Computed values

Ta on Si's site in 4H-SiC (space group P63mc) (4H polytype, quasi-cubic (k) Si site, charge +1) was studied in HSE06 (partly with r²SCAN force constants) + T-matrix (remark: not checked against measurements; the defect's scattering is probably a little low; a charged defect's resonance can depend on the cell's size; from a small supercell, whose images affect the defect strongly), where its first (lowest) phonon-scattering resonance frequency, from phase shifts, whether sharp or broad equals 3.5 THz.